Compound; Space group; Theory; Remark; E_f [eV per atom]
VSiC2; P3m1; PW91; doubtful: it includes the strain energy of another functional's geometry; 0.0